DFT results

When the ligand transfer F* + Si(CH3)4 → CH3* + SiF(CH3)3, which hands CH3 to a top Ga atom (originally bonded to 5 F) on glassy GaF₃ (1.39 nm² surface cell) is calculated with r2SCAN+rVV10 (remark: one site of one small amorphous model; the product has a lower form), the length of the newly formed C-Ga bond in the product is 1.94 angstrom.